First-principles data

CdMgSSe [Pm], neutral Se vacancy (V(Se)) (next to 3 Cd and 1 Mg), 32-atom cell, chemical potentials of the pure elements by MACE-MPA-0+D3(BJ) (machine-learned potential) => formation enthalpy 2.75 eV
Mg2Ca6Ba [P4/mmm], neutral Xe in an interstitial position (Xe(i)), 36-atom cell, chemical potentials of the pure elements by DFT (PBEsol) => formation enthalpy 1.94 eV
HfGe3O8 [P2/m], neutral O vacancy (V(O)) (site 1 of 4), 48-atom cell, chemical potentials of the pure elements by r2SCAN meta-GGA => formation enthalpy 5.14 eV
ZnHg7Te8 [Amm2], neutral Hg vacancy (V(Hg)) (site 4 of 4), 32-atom cell, chemical potentials of the pure elements by r2SCAN meta-GGA => formation enthalpy 1.48 eV
RuV5Si2 [P-4m2], neutral vanadium vacancy (Vac(V)) (site 2 of 2), 32-atom cell, chemical potentials of the pure elements by r²SCAN+rVV10 => formation enthalpy 3.23 eV
FePtCu [Imm2], neutral Fe-on-Cu antisite, 27-atom cell, from the pure elements by r2SCAN meta-GGA => formation enthalpy 0.23 eV
CdZn2Se3 [I-4m2], neutral Zn-on-Cd antisite, 30-atom cell, from the pure elements by HSE06 hybrid DFT => formation enthalpy -0.21 eV
AuPd3La2P4 [P-4m2], neutral Au antisite on the Pd site (Au(Pd)) (4-fold site), 40-atom cell, chemical potentials of the pure elements by vdW-DF3-opt2 (remark: doubtful: it includes the strain energy of another functional's geometry) => formation enthalpy 0.86 eV